Computed values

scheelite SrWO4 in I41/a by r2SCAN+SOC → calculated largest gap near EF 4.973 eV, calculated energy gap between occupied and unoccupied states 4.973 eV